formula & space group & case & theory & remark & formation energy [eV] \\
\hline
ordered W$_{0.75}$Mo$_{0.25}$SeTe & P3m1, trigonal & point defect V$_{Te}$ (q = 0) (site 4 of 4), 36-atom cell, from the pure elements & MACE-MPA-0 (machine-learned potential) & doubtful: it includes the strain energy of another functional's geometry & 1.7 \\